With HISS, we obtain for O vacancy close to the GaN(0001)/Al2SiO5 interface (1.5 Å into the amorphous Al2SiO5 from interface 2, the N face, (000-1), of GaN against Al2SiO5, at a site bonded to 2 Al + 1 Si, Fermi level at the VBM of GaN, against O2 molecules) (remark: one site in one model; the defect moves or rebonds away from this site; its rebonding leaves an atom further out short of a bond; a lower structure may be missing; not checked against measurements) a defect formation energy E_f for q = +2 of -1.39 eV.
Calculations on the aqueous cleavage of the Si-O bond of Si(OH)2-O in the ring Si(OH)2O(SiH2O) (a cluster model of strained SiO2) by HO2⁻ (keeping its O-O bond) (3 further explicit waters, etchant at 1 mol/L, associative path) with LC-ωPBE-D3(BJ)/SMD//B3LYP-D4 (remark: this method missed its lab check; another of the molecules may react from a side branch more easily) yield an overall free-energy barrier ΔG‡ (25 °C, largest climb from the reactants or any earlier minimum) of 35.9 kJ mol⁻¹ and a lg(k/s⁻¹) per bond from Eyring theory at 25 °C and c(etchant) = 1 mol/L of 6.5.
With PBEsol, we obtain for the band of the C-C stretch of CH bonded to two C and Pt (mixed with the bend of CH bonded to two C and Pt; bend of CH bonded to two C, Ir and Pt; the highest in wavenumber of 3 such; one mode per cell) at the reacting site after the step Pt(MeCp)Me3 → C9H15Pt* + H* (Pt(MeCp)Me3 dissociates at a C-H bond of the ring's methyl) on bare Ir(111) (1.0 nm² cell) (remark: the product may have lower forms) an average length of the stretching bonds of 1.416 angstrom.
Calculations on Be on Ga's site next to interstitial H in beta-Ga2O3 in C2/m (charge +1, spin 1/2, on the Ga site with 4 O at a mean 1.84 Å, about C1 symmetry, nucleus: O with 3 Ga at 1.87 to 1.99 Å, 2.41 Å from the atom with the most spin) with HSE06 yield a local p-channel spin population (PAW-sphere projection) of 0.196 electrons.
With HISS, we obtain for the Cl_O defect in a-In-Ga-Zn-O with a cation ratio of In:Ga:Zn = 2:1:2 (at an O site originally bonded to Zn at 2.03 Å, Zn at 2.08 Å, In at 2.11 Å, In at 2.25 Å) (remark: a learned potential made the glass; not checked against measurements; one site in one model; a lower form exists; includes a lasting rearrangement of the glass) a Fermi level, counted upwards from the conduction band minimum, at which the ion takes two electrons and parts into a neutral O vacancy and a distant ion (charge +1) of 0.33 eV.
With PBEsol, we obtain for P21/c Hf0.25Zr0.75O2 with 6.25% of the cations replaced by Y, charge-balanced by O vacancies at 1.56% site concentration (stress-free, one quasi-random Zr23Hf7Y2O63 cell) an εr^S (static, mean) of 19.6, a minimum principal value of the static relative permittivity tensor at fixed strain of 16.6, an intermediate principal clamped static permittivity ε^S of 20.2 and a greatest principal value of the static relative permittivity tensor at zero strain change of 22.0.
Calculations on iridium substituting for zirconium (IrZr) in monoclinic ZrO2 (charge -2, spin 1/2, about C1 symmetry, nucleus: Zr with 7 O at 2.05 to 2.34 Å, 3.63 Å from the atom with the most spin) with DD-PBE0 on HSE06 geometries (remark: hardly checked against measurements for such a metal; this charge is never the stable one; the isotropic part lacks core polarization) yield an anisotropic component (A∥ − A_iso)/2 of the ⁹¹Zr hyperfine tensor of -1.44 MHz.
Calculations on the reaction O-TaCl4* + H2O → O-TaCl3(OH)* + HCl (co-reactant's ligand exchange; following O-H* + TaCl5 → O-TaCl4* + HCl; the grafted Ta is bonded to one O of the surface; one surface proton has also moved) on amorphous Ta2O5 with 4.7 OH per nm² (1.27 nm² cell) with transition-state theory on rev-vdW-DF2//r2SCAN+rVV10 (remark: r2SCAN+rVV10 missed its lab check on barriers; one patch of a glass that a learned potential made; the barrier may be largely the molecule's release from another site; the products lie above the transition state; the reference surface relaxed to a lower form) yield a common logarithm of the reaction rate in s⁻¹ per open site under 1 Torr of reactant gas at 200 °C of 1.3, a common logarithm of the reaction rate in s⁻¹ per open site under 1 Torr of reactant gas at 300 °C of 1.4, a common logarithm of the reaction rate in s⁻¹ per open site under 1 Torr of reactant gas at 400 °C of 1.5, a lg(k/s⁻¹) for passage over the barrier from the adsorbed state at 100 °C of 1.1, a lg(k/s⁻¹) for passage over the barrier from the adsorbed state at 200 °C of 3.4 and a lg(k/s⁻¹) for passage over the barrier from the adsorbed state at 300 °C of 4.9.
Calculations on an ordered monolayer of the carboxylic acid C19H38O2 (R-COOH → RCOO* + ½ H2, R = octadecyl) on bare (100)-oriented ZrN surface with rev-vdW-DF2 (remark: not checked against measurements; a small difference, which magnifies errors) yield a differential reaction energy per molecule from 3.18 to 3.82 molecules/nm² (negative = favorable) of -5.0 eV and a differential reaction energy per molecule from 3.82 to 4.77 molecules/nm² (negative = favorable) of -4.0 eV.
Calculations on the elementary step Mo(CO)6* + O* ⟶ Mo(CO)5* + CO2* on O-precovered Mo(321) at 10.8 O per nm² (1.67 nm² cell) with r2SCAN+rVV10//rev-vdW-DF2 (remark: the same calculation in rev-vdW-DF2 missed its lab check on clean surfaces' barriers; an adsorbed state may be short-lived; the barrier may be too high, as the path starts above the reactants' lowest state) yield an activation barrier with respect to the separately adsorbed reactants of 3.36 eV.
Calculations on Ta substituting for Co at the coincidence interface of Si-terminated CoSi2(111) with Ta-terminated WC-type TaN(0001) (one solute atom per 0.86 nm², matched at 7:12 surface cells, rotated by 10.9°, TaN strained by -2.2% and -2.2%) with PBEsol (remark: the same calculation in r2SCAN missed its lab check; an idealized interface, with no sites tried inside the TaN; the conductor would break within itself first) yield a Rice-Wang change in work of separation per solute atom, solute on the TaN fracture surface (negative if embrittling) of 2.63 eV.
Calculations on the antimony–vacancy complex (SbGe–VGe) in alpha-Ge (at the measured lattice, charge -2, spin 1/2, about Cs symmetry, nucleus: Ge with 4 Ge at 2.45 to 2.46 Å, 4.3 Å from the atom with the most spin, mean of 2 alike) with DD-PBE0 on HSE06 geometries (remark: probably depends on the cell's size; the isotropic part lacks core polarization) yield a ⁷³Ge isotropic HF parameter a of -3.53 MHz and a ⁷³Ge anisotropic hf coupling A_aniso (A∥ = A_iso + 2A_aniso) of -1.01 MHz.
Calculations on fluorine substituting for tellurium (FTe) in zinc-blende CdTe in #216 (net spin 1 μB at charge 0 and 0 μB at charge -1) with HISS (remark: one charge is never the lowest (negative U); it has rearranged away from the named sites) yield a mass-weighted displacement ΔQ between charge states 0 and -1 of 10.50 amu^½ Å and a largest single-atom relaxation between charge states 0 and -1 of 0.62 angstrom.
Calculations on oxygen vacancy (V_O) close to the interface between amorphous La2O3 and amorphous SiO2 (4.4 Å into the amorphous SiO2 from interface 1, at a site bonded to 2 Si) with TASK (remark: one site in one model; includes a wider rearrangement of the stack; not converged with the cell's size; an unsure charge correction; the same calculation in HSE06 missed its lab check) yield a disproportionation energy U_eff for 2 D^q → D^(q+1) + D^(q−1), q = +1 of 0.13 eV.
With r2SCAN+rVV10 on rev-vdW-DF2 geometries, we obtain for an ordered monolayer of the phosphonic acid C12H11O3P (R-PO(OH)2 → RPO3H* + H*, R = biphenyl-4-yl, H* on a surface anion) on clean rutile TiO2(110) (remark: not checked against measurements; sensitive to the slab's thickness; a small difference, which magnifies errors; at one density or more, not every molecule is bonded to the surface; at one density or more, protons moved, so the layer isn't quite the equation's product) a differential reaction energy per molecule from 3.49 to 5.23 molecules/nm² (negative = favorable) of -1.3 eV.
Calculations on an O atom (bonded to 3 In and 1 Ga; 3.68 Å from the defect) at interstitial H (charge -1; as a hydroxyl; nearest metals Ga at 2.4 Å, In at 2.5 Å, In at 2.7 Å, In at 2.9 Å and In at 3.0 Å) in amorphous In-Ga oxide (In:Ga = 2:1) with r2SCAN (remark: not checked against measurements; a learned potential made the glass; the structure isn't a minimum in HSE06; it may ionize in a larger cell; metals trap two of the electrons, and in HSE06 such forms are almost never as stable as charge +1; without the cell's charged background, about 0.2 eV higher per unit of positive charge; with the core hole its sign may differ) yield an initial-state O 1s core-level binding energy shift relative to the O average in the defect-free film of -0.20 eV and an O 1s binding energy shift without final-state effects, relative to the same atom in the absence of the defect of -0.16 eV.
Calculations on the indium–magnesium complex (InGa–MgGa) in hexagonal GaN (charge 0, spin 1/2, about C1 symmetry, nucleus: In with 4 N at 2.07 to 2.13 Å, part of the defect, 4.6 Å from the atom with the most spin) with HSE06 (remark: may not be the lowest state of this charge; the cell is far too small for this state; sensitive to the k-mesh; the isotropic part lacks core polarization) yield an indium-115 isotropic HFC constant of -67.1 MHz and a ¹¹⁵In dipolar hyperfine coupling T (A∥ = A_iso + 2T) of 3.08 MHz.
Calculations on the protonolysis reaction Ta(CH3)3Cl2(g) + PH3(g) → Ta(CH3)3(PH2)Cl(g) + HCl(g) with ωB97X-D3(BJ) yield a S(products) − S(reactants) at 298 K and 1 bar of 3.9 J/(mol K) and a vibrational zero-point term in ΔrH of -3.8 kJ mol⁻¹.
With DD-RSH-CAM, we obtain for Ge on Ga's site in Ga3AlP4 in P-43m (an ordered alloy) (remark: this charge state isn't settled) a minimum Ge–P interatomic distance in charge state +1 of 2.34 angstrom, a displacement of Ge from the lattice site in charge state +1 of 0.01 angstrom, a minimum Ge–P interatomic distance in charge state 0 of 2.37 angstrom and a displacement of Ge from the lattice site in charge state 0 of 0.02 angstrom.
With rev-vdW-DF2, we obtain for NH2NH adsorbed on the Rh(111) surface precovered with 9.9 × 10^14 CO/cm² (1.01 nm² cell) a shortest N–Rh bond length between adsorbate and surface of 2.06 angstrom, an intramolecular N–H bond length of the adsorbed species of 1.03 angstrom and a N-N bond length of the adsorbed species of 1.44 angstrom.
With r2SCAN-D4//ωB97X-D3(BJ), we obtain for the protolysis reaction MoF5(g) + (CH3)2NNH2(g) → Mo(CH3N(CH3)NH)F4(g) + HF(g) (remark: the same calculation in ωB97M-V missed its lab check on activation energies; the saddle lies below the separated products) an activation enthalpy at 298 K relative to the separated reactants on the doublet surface of -81.2 kJ mol⁻¹.
Calculations on Ti on Hf's site next to Zr on Hf's site in HfO2 in Pca21 (charge +1, spin 1/2, about C1 symmetry, nucleus: Ti with 7 O at 1.88 to 2.27 Å, part of the defect, 2.15 Å from the atom with the most spin) with r2SCAN on HSE06 geometries (remark: transition-metal guests' couplings missed their lab check; a lower, rearranged state exists; much of the isotropic part may be the PAW potential's error; the electron may be partly the host's own; the orbital term is left out, and may be large; in a test radical the isotropic part was over 25% off the all-electron value) yield an A_iso(⁴⁷Ti) of 5.22 MHz.
With HSE06, we obtain for the gallium–zinc complex (GaAs–ZnGa) in zinc-blende GaAs (in its lowest form at each charge) a relaxation volume ΔV_rel of the 0 charge state of 8.6 Å³, a minimum dE_f/dε over defect orientations for biaxial tensile strain in the (001) plane, charge state 0 of -66 meV/%, a (dE_f/dε_∥)_max over orientations, (001) biaxial strain, tension positive, q = 0 of -34 meV/%, a minimum ∂E_form/∂ε over orientations, uniaxial tension along [110] with lateral relaxation, charge state 0 of -75 meV/% and a dE_f/dε for uniaxial stress ∥ [110] (ε > 0 in tension, q = 0, max. over orientations) of 10 meV/%.
With r2SCAN, we obtain for interstitial rhenium diffusion in Ta2C in #164 a Bader charge on Re in the most stable configuration of -1.69 e, a Re magnetic moment in the lowest-energy configuration of 0 μB, a ground-state relaxation volume of 23.4 Å³, a shortest Re-Ta distance in the lowest-energy state of 2.43 angstrom and a shortest Re-C distance in the lowest-energy state of 2.43 angstrom.
Calculations on an O atom (bonded to 3 Ga; 3.44 Å from the defect) at interstitial H (charge +1; as a hydroxyl; nearest metals Ga at 2.5 Å, In at 2.6 Å, Ga at 2.7 Å, In at 2.9 Å and Ga at 2.9 Å) in amorphous In-Ga-Zn-O (In:Ga:Zn = 2:3:1) with LAK on r2SCAN geometries (remark: such values missed their lab check; a learned potential made the glass) yield a ¹⁷O QCC (C_Q) of 5.59 MHz.
Calculations on the lanthanum–nitrogen complex (LaZr–NO) in ZrSiO4 in #141 (charge +1, spin 1/2, about C1 symmetry, nucleus: Zr with 7 O at 2.04 to 2.50 Å and 1 N at 2.26 Å, 2.26 Å from the atom with the most spin) with HSE06 (remark: a lower, rearranged state exists) yield a ⁹¹Zr nuclear quadrupole coupling constant (NQCC) of 26.4 MHz, an asymmetry parameter of the electric-field-gradient (EFG) tensor of 0.87, a Voronoi atomic spin population ρ of 0.004 electrons, a net s-electron spin within the atom's projector augmented-wave sphere of -0.001 electrons, a local p-channel spin population (PAW-sphere projection) of 0.001 electrons and a d contribution to the site's PAW-sphere spin magnetisation of 0.001 electrons.
With r2SCAN, we obtain for anatase TiO2 (I41/amd) with Cl on 1.56% of the O sites (9.1×10²⁰ cm⁻³) (periodic array of neutral dopants, at the undoped r2SCAN lattice, site symmetry m, no spin-orbit coupling) (remark: not checked against measurements; another form is close in energy, and other methods may prefer it) a Fermi level relative to the conduction band minimum of 0.299 eV.
Calculations on substitutional S on the Cu site at the coincidence-site interface of Al-terminated θ-CuAl2(001) and Ta-terminated WC-structured TaN(0001) (one solute atom per 1.08 nm², matched at 3:15 surface cells, rotated by 15°, TaN strained by 0.1% and -3.7%) with PBEsol (remark: the same calculation in r2SCAN missed its lab check; an idealized interface, with no sites tried inside the TaN; the fracture surfaces are metastable; may depend strongly on the coverage; the conductor would break within itself first) yield a Rice-Wang change in work of separation per solute atom, solute on the CuAl2 fracture surface (negative if embrittling) of -1.86 eV.
Calculations on the magnesium–carbon complex (Mg(Si)–C(i)) in 4H-SiC (on the quasi-cubic site of Si, net spin 1 μB at charge +1 and 0 μB at charge 0, in a metastable form at charge +1) with HSE06 yield a donor level (+/0) above Ev of 0.23 eV and a donor ionization energy (+/0) of 2.91 eV.
With LAK on r2SCAN geometries, we obtain for an O atom (bonded to 2 In and 2 Ga at 1.89 to 2.28 Å) in a-InGaO (In:Ga = 1:1) (defect-free, quenched sample 8) (remark: such values missed their lab check; a learned potential made the glass) a ¹⁷O QCC (C_Q) of -2.75 MHz.
Calculations on SiH2Cl2 on Co/Si-terminated CoSi(100) with 0.6 iPr-dad nm⁻² preadsorbed (1.56 nm² cell, iPr-dad: 1,4-diisopropyl-1,4-diazabutadiene) with rev-vdW-DF2 (remark: this method missed its lab check on clean surfaces; an adsorbed state may be short-lived) yield a chemisorption or physisorption energy (negative if bound) of -1.93 eV.
Calculations on the aqueous cleavage of the Ti-O bond of Ti(OH)3-OTi(OH)3 (a cluster model of TiO2) by acid hydrolysis with H3O⁺ (3 further explicit waters, etchant at 1 mol/L, hydrolysis) with PBE0-D3(BJ)/SMD//B3LYP-D4 (remark: this method missed its lab check; the change with temperature is unreliable; the metal has fewer neighbors than in many solids, so may react far more easily than its film; the metal may hold too few waters; ωB97M-V's barriers on metals are below measured ones; forms with a further bridge, which can be much lower, were left out) yield a lg(k/s⁻¹) per bond from Eyring theory at 160 °C and c(etchant) = 1 mol/L of 3.7.